Simulation summary

HSE06+D3(BJ) gives Pt2 S1 Se1 Sn1 Te4 (space group Cm, #8) a DOS within ~0.4 eV of E_F of 0.135 states/eV per atom.
DFT-HSE06 gives As_Ge (site 3 of 5) in C1 Ge5 Si2 (space group Pm, #6) (site fraction 1/20) (remark: doubtful: a missing or small moment may come from starting with too little spin, or none) a DOS within ~0.4 eV of E_F of 0.122 states/eV per atom.